{"compound": "first intermediate in the aqueous oxidation of the Si-H bond of SiH2(NH2)-H (a cluster model of hydrogen-rich nitride or polysilazane) by HO2⁻", "system": "3 further explicit waters, etchant at 1 mol/L, multistep oxidation; at this point: adduct", "method": "B3LYP-D4/C-PCM", "silicon–hydrogen separation along the bond to the leaving group [angstrom]": 1.509, "Si–O bond distance (new bond) [angstrom]": 1.900, "new bond–leaving group bond angle [degrees]": 79}
{"compound": "bare Al(111)", "system": "ordered monolayer of the phosphonic acid C7H9O3P (R-PO(OH)2 → RPO3H* + ½ H2, R = benzyl), 4.84 molecules per nm², 2 per cell", "method": "optB88-vdW on rev-vdW-DF2 geometries", "remark": "not checked against measurements; noisy by about 0.05 eV", "Φ_bare [eV]": 4.21}
{"compound": "low quartz (SiO₂)", "system": "Os_Si, charge -1, spin 3/2, about C2 symmetry", "method": "PBEsol on HSE06 geometries", "net unpaired spin on all oxygen atoms combined [electrons]": 0.84, "net unpaired spin on all osmium atoms combined [electrons]": 2.12, "net unpaired spin on all silicon atoms combined [electrons]": 0.04}
{"compound": "bare Cu(111)", "system": "C atom (bonded to O and 3 C) of intact adsorbed tBuOH, coverage 1.14 per nm²", "method": "r2SCAN ΔSCF on r2SCAN+rVV10 geometries", "remark": "not checked against measurements; the hole is probably overscreened in this small cell", "core-level C 1s binding-energy shift (relative to C bonded to O and 3 C in gaseous tBuOH, after adding the adsorbate-free surface's work function) [eV]": -0.42, "final-state (screening) part of the C 1s shift (relative to C bonded to O and 3 C in gaseous tBuOH, after adding the adsorbate-free surface's work function) [eV]": -1.91}